{"formula": "NiCuRb2Cl6", "sg": "P-3m1", "case": "+1% biaxial strain in the (0001) plane", "xc": "MGGAC", "magnetization M [μB/atom]": 0.30}
{"formula": "Sn3MoS6Se2", "sg": "Pm", "xc": "rev-vdW-DF2", "E_form [eV/atom]": -0.47}
{"formula": "Si5Ge6C", "sg": "Pm", "case": "at 3 GPa", "xc": "hybrid DFT (HSE06)", "calculated energy gap [eV]": 0.00}
{"formula": "C12H20CoN2O12", "sg": "C2/m", "case": "at 0.5 GPa", "xc": "vdW-DF-C09", "maximum local spin moment [μ_B]": 2.647}
{"formula": "As2S2Se", "sg": "R-3m", "xc": "rev-vdW-DF2", "min. optical phonon freq. at Γ (imag. as negative) [cm-1]": -25.45}
{"formula": "SnAuZr", "sg": "Pnma", "xc": "DFT (r2SCAN)", "density of electronic states g(E) within roughly 0.4 eV on either side of the Fermi level [states/eV per atom]": 0.418}
{"formula": "Zr3Br2Cl4", "sg": "P3m1", "xc": "GW (G0W0 from HSE06)", "calculated smallest valence-to-conduction band gap at the same k-point [eV]": 2.199}
{"formula": "face-centered cubic Ar", "xc": "rVV10", "remark": "doubtful", "harmonic mean of the directional hole effective masses [m_e]": 2.305}